Calculated properties

GeLaSe3 (P21/c) by Boltzmann equation in r2SCAN+rVV10 => wave-like tunneling fraction of the lattice thermal conductivity at room temperature from the Boltzmann transport equation with r2SCAN 13.19 %, κ_L anisotropy (max/min) at room temperature from the r²SCAN phonon BTE 1.26, r2SCAN BTE phonon thermal conductivity κ_ph in the direction of poorest heat conduction at room temperature 1.16 W/(m·K), mean relative phonon linewidth at room temperature (BTE, r2SCAN) 1.74 %, average κ_L at room temperature (BTE, r2SCAN) 1.30 W/(m·K)
Cu2ZnSiTe4 (I-4) by Boltzmann equation in r2SCAN+rVV10 => wave-like tunneling fraction of the lattice thermal conductivity at room temperature from the Boltzmann transport equation with r2SCAN 0.98 %, κ_L anisotropy (max/min) at room temperature from the r²SCAN phonon BTE 1.05, r2SCAN BTE phonon thermal conductivity κ_ph in the direction of poorest heat conduction at room temperature 8.41 W/(m·K), mean relative phonon linewidth at room temperature (BTE, r2SCAN) 1.08 %, average κ_L at room temperature (BTE, r2SCAN) 8.69 W/(m·K)
K2MgTe2 (Ibam) by Boltzmann equation in r2SCAN => wave-like tunneling fraction of the lattice thermal conductivity at room temperature from the Boltzmann transport equation with r2SCAN 10.82 %, κ_L anisotropy (max/min) at room temperature from the r²SCAN phonon BTE 2.14, r2SCAN BTE phonon thermal conductivity κ_ph in the direction of poorest heat conduction at room temperature 0.54 W/(m·K), mean relative phonon linewidth at room temperature (BTE, r2SCAN) 3.61 %, avg. lattice thermal conductivity (LTC) at room temperature with the r2SCAN meta-GGA 0.811 W/(m·K)
La2O7Pd2 (Fd-3m) by Boltzmann equation in r2SCAN => wave-like tunneling fraction of the lattice thermal conductivity at room temperature from the Boltzmann transport equation with r2SCAN 5.65 %, κ_L anisotropy (max/min) at room temperature from the r²SCAN phonon BTE 1.00, r2SCAN phonon thermal conductivity κ_ph in the direction of poorest heat conduction at room temperature 8.92 W/(m·K), mean relative phonon linewidth at room temperature (BTE, r2SCAN) 1.58 %, average κ_L at room temperature (BTE, r2SCAN) 8.92 W/(m·K)
GaO6Sc3 (R-3) by Boltzmann equation in r2SCAN => wave-like tunneling fraction of the lattice thermal conductivity at room temperature from the Boltzmann transport equation with r2SCAN 6.36 %, κ_L anisotropy (max/min) at room temperature from the r²SCAN phonon BTE 1.09, r2SCAN BTE phonon thermal conductivity κ_ph in the direction of poorest heat conduction at room temperature 12.03 W/(m·K), mean fractional phonon linewidth ⟨Γ/ω⟩ at room temperature from r²SCAN 1.5 %, avg. lattice thermal conductivity (LTC) at room temperature with the r2SCAN meta-GGA 12.73 W/(m·K)
Tb2Te3 (Fddd) by Boltzmann equation in r2SCAN => wave-like tunneling fraction of the lattice thermal conductivity at room temperature from the Boltzmann transport equation with r2SCAN 6.94 %, κ_L anisotropy (max/min) at room temperature from the r²SCAN phonon BTE 1.11, r2SCAN BTE phonon thermal conductivity κ_ph in the direction of poorest heat conduction at room temperature 2.07 W/(m·K), mean fractional phonon linewidth ⟨Γ/ω⟩ at room temperature from r²SCAN 1.2 %, average κ_L at room temperature (BTE, r2SCAN) 2.15 W/(m·K)
AlCuSSe (I212121) by Boltzmann equation in r2SCAN => wave-like tunneling fraction of the lattice thermal conductivity at room temperature from the Boltzmann transport equation with r2SCAN 2.38 %, κ_L anisotropy (max/min) at room temperature from the r²SCAN phonon BTE 1.05, r2SCAN BTE phonon thermal conductivity κ_ph in the direction of poorest heat conduction at room temperature 4.97 W/(m·K), mean relative phonon linewidth at room temperature (BTE, r2SCAN) 2.72 %, average κ_L at room temperature (BTE, r2SCAN) 5.12 W/(m·K)
KLaSe2 (R-3m) by Boltzmann equation in r2SCAN => wave-like tunneling fraction of the lattice thermal conductivity at room temperature from the Boltzmann transport equation with r2SCAN 1.80 %, κ_L anisotropy (max/min) at room temperature from the r²SCAN phonon BTE 3.08, r2SCAN BTE phonon thermal conductivity κ_ph in the direction of poorest heat conduction at room temperature 1.68 W/(m·K), mean fractional phonon linewidth ⟨Γ/ω⟩ at room temperature from r²SCAN 1.3 %, avg. lattice thermal conductivity (LTC) at room temperature with the r2SCAN meta-GGA 4.01 W/(m·K)
GeInSe (R-3m) by Boltzmann equation in r2SCAN+rVV10 => wave-like tunneling fraction of the lattice thermal conductivity at room temperature from the Boltzmann transport equation with r2SCAN 0.36 %, κ_L anisotropy (max/min) at room temperature from the r²SCAN phonon BTE 8.42, r2SCAN BTE phonon thermal conductivity κ_ph in the direction of poorest heat conduction at room temperature 1.93 W/(m·K), mean relative phonon linewidth at room temperature (BTE, r2SCAN) 0.59 %, average κ_lat (r2SCAN+vdW, 300 K, grain size 20 nm) 2.67 W/(m·K)
Ba3O7Sn2 (I4/mmm) by Boltzmann equation in r2SCAN => wave-like tunneling fraction of the lattice thermal conductivity at room temperature from the Boltzmann transport equation with r2SCAN 5.46 %, κ_L anisotropy (max/min) at room temperature from the r²SCAN phonon BTE 1.88, r2SCAN phonon thermal conductivity κ_ph in the direction of poorest heat conduction at room temperature 3.32 W/(m·K), mean relative phonon linewidth at room temperature (BTE, r2SCAN) 2.35 %, average κ_L at room temperature (BTE, r2SCAN) 5.28 W/(m·K)
CdMg3Se4 (P-43m) by Boltzmann equation in r2SCAN+rVV10 => wave-like tunneling fraction of the lattice thermal conductivity at room temperature from the Boltzmann transport equation with r2SCAN 1.50 %, κ_L anisotropy (max/min) at room temperature from the r²SCAN phonon BTE 1.00, r2SCAN BTE phonon thermal conductivity κ_ph in the direction of poorest heat conduction at room temperature 8.50 W/(m·K), mean relative phonon linewidth at room temperature (BTE, r2SCAN) 0.84 %, isotropically averaged lattice contribution to the thermal conductivity at room temperature (vdW-corrected r2SCAN) 8.5 W/(m·K)
Ca3PbSe4 (Pmmm) by Boltzmann equation in r2SCAN => wave-like tunneling fraction of the lattice thermal conductivity at room temperature from the Boltzmann transport equation with r2SCAN 4.40 %, κ_L anisotropy (max/min) at room temperature from the r²SCAN phonon BTE 1.47, r2SCAN phonon thermal conductivity κ_ph in the direction of poorest heat conduction at room temperature 3.22 W/(m·K), mean relative phonon linewidth at room temperature (BTE, r2SCAN) 1.85 %, average κ_L at room temperature (BTE, r2SCAN) 3.91 W/(m·K)
La3Se6Y (R-3) by Boltzmann equation in r2SCAN+rVV10 => wave-like tunneling fraction of the lattice thermal conductivity at room temperature from the Boltzmann transport equation with r2SCAN 11.39 %, κ_L anisotropy (max/min) at room temperature from the r²SCAN phonon BTE 1.29, r2SCAN BTE phonon thermal conductivity κ_ph in the direction of poorest heat conduction at room temperature 1.79 W/(m·K), mean relative phonon linewidth at room temperature (BTE, r2SCAN) 1.47 %, isotropically averaged lattice contribution to the thermal conductivity at room temperature (vdW-corrected r2SCAN) 2.13 W/(m·K)
iron diboride (Pnma) by Boltzmann equation in r2SCAN => wave-like tunneling fraction of the lattice thermal conductivity at room temperature from the Boltzmann transport equation with r2SCAN 0.00 %, κ_L anisotropy (max/min) at room temperature from the r²SCAN phonon BTE 1.13, r2SCAN BTE phonon thermal conductivity κ_ph in the direction of poorest heat conduction at room temperature 50.54 W/(m·K), mean relative phonon linewidth at room temperature (BTE, r2SCAN) 0.40 %, avg. lattice thermal conductivity (LTC) at room temperature with the r2SCAN meta-GGA 53.05 W/(m·K)
CdHg2MgS4 (I-42m) by Boltzmann equation in r2SCAN+rVV10 => wave-like tunneling fraction of the lattice thermal conductivity at room temperature from the Boltzmann transport equation with r2SCAN 13.57 %, κ_L anisotropy (max/min) at room temperature from the r²SCAN phonon BTE 1.87, r2SCAN BTE phonon thermal conductivity κ_ph in the direction of poorest heat conduction at room temperature 0.59 W/(m·K), mean relative phonon linewidth at room temperature (BTE, r2SCAN) 3.78 %, isotropically averaged lattice contribution to the thermal conductivity at room temperature (vdW-corrected r2SCAN) 0.933 W/(m·K)
lithium calcium orthosilicate (I-42m) by Boltzmann equation in r2SCAN => wave-like tunneling fraction of the lattice thermal conductivity at room temperature from the Boltzmann transport equation with r2SCAN 4.60 %, κ_L anisotropy (max/min) at room temperature from the r²SCAN phonon BTE 1.54, r2SCAN BTE phonon thermal conductivity κ_ph in the direction of poorest heat conduction at room temperature 5.83 W/(m·K), mean relative phonon linewidth at room temperature (BTE, r2SCAN) 1.70 %, avg. lattice thermal conductivity (LTC) at room temperature with the r2SCAN meta-GGA 7.93 W/(m·K)
GaNd3Te2 (Immm) by Boltzmann equation in r2SCAN => wave-like tunneling fraction of the lattice thermal conductivity at room temperature from the Boltzmann transport equation with r2SCAN 1.96 %, mean relative phonon linewidth at room temperature (BTE, r2SCAN) 0.60 %
Ba3ZnTa2O9 (P-3m1) by Boltzmann equation in r2SCAN => wave-like tunneling fraction of the lattice thermal conductivity at room temperature from the Boltzmann transport equation with r2SCAN 9.97 %, κ_L anisotropy (max/min) at room temperature from the r²SCAN phonon BTE 1.21, r2SCAN BTE phonon thermal conductivity κ_ph in the direction of poorest heat conduction at room temperature 4.16 W/(m·K), mean relative phonon linewidth at room temperature (BTE, r2SCAN) 1.91 %, avg. lattice thermal conductivity (LTC) at room temperature with the r2SCAN meta-GGA 4.74 W/(m·K); vs lab value: thermal conductivity 3.9 W/(m K) (complex perovskite, ceramic)
Cu2CdSiTe2S2 (C2) by Boltzmann equation in r2SCAN => wave-like tunneling fraction of the lattice thermal conductivity at room temperature from the Boltzmann transport equation with r2SCAN 1.91 %, lattice thermal conductivity anisotropy κ_max/κ_min at room temperature (r2SCAN) 1.12, r2SCAN phonon thermal conductivity κ_ph in the direction of poorest heat conduction at room temperature 3.48 W/(m·K), mean fractional phonon linewidth ⟨Γ/ω⟩ at room temperature from r²SCAN 2.7 %, average κ_L at room temperature (BTE, r2SCAN) 3.75 W/(m·K)
MgSe2Zn (Pmn21) by Boltzmann equation in r2SCAN+rVV10 => wave-like tunneling fraction of the lattice thermal conductivity at room temperature from the Boltzmann transport equation with r2SCAN 1.00 %, κ_L anisotropy (max/min) at room temperature from the r²SCAN phonon BTE 1.15, r2SCAN BTE phonon thermal conductivity κ_ph in the direction of poorest heat conduction at room temperature 12.08 W/(m·K), mean relative phonon linewidth at room temperature (BTE, r2SCAN) 0.80 %, isotropically averaged lattice contribution to the thermal conductivity at room temperature (vdW-corrected r2SCAN) 12.8 W/(m·K)
AlInO3 (P63/mmc) by Boltzmann equation in r2SCAN => wave-like tunneling fraction of the lattice thermal conductivity at room temperature from the Boltzmann transport equation with r2SCAN 0.96 %, κ_L anisotropy (max/min) at room temperature from the r²SCAN phonon BTE 1.15, r2SCAN BTE phonon thermal conductivity κ_ph in the direction of poorest heat conduction at room temperature 26.32 W/(m·K), mean relative phonon linewidth at room temperature (BTE, r2SCAN) 1.04 %, avg. lattice thermal conductivity (LTC) at room temperature with the r2SCAN meta-GGA 28.9 W/(m·K)
AcBrSe (P21/c) by Boltzmann equation in r2SCAN+rVV10 => wave-like tunneling fraction of the lattice thermal conductivity at room temperature from the Boltzmann transport equation with r2SCAN 12.00 %, ratio of the largest to the smallest principal lattice thermal conductivity at room temperature in r2SCAN with van der Waals interactions 1.8, smallest principal value of the lattice thermal conductivity tensor at room temperature from r²SCAN with van der Waals interactions 0.71 W/(m·K), average frequency-normalised phonon broadening at room temperature from r2SCAN including dispersion interactions 2.6 %, average κ_L at room temperature (BTE, r2SCAN) 0.95 W/(m·K)
thorium titanate (C2/c) by Boltzmann equation in r2SCAN => wave-like tunneling fraction of the lattice thermal conductivity at room temperature from the Boltzmann transport equation with r2SCAN 14.06 %, lattice thermal conductivity anisotropy κ_max/κ_min at room temperature (r2SCAN) 1.76, r2SCAN phonon thermal conductivity κ_ph in the direction of poorest heat conduction at room temperature 3.18 W/(m·K), mean fractional phonon linewidth ⟨Γ/ω⟩ at room temperature from r²SCAN 3.0 %, average κ_L at room temperature (BTE, r2SCAN) 4.24 W/(m·K)
Mg2AlCr3S8 (R-3m) by Boltzmann equation in r2SCAN => wave-like tunneling fraction of the lattice thermal conductivity at room temperature from the Boltzmann transport equation with r2SCAN 1.62 %, mean fractional phonon linewidth ⟨Γ/ω⟩ at room temperature from r²SCAN 0.6 %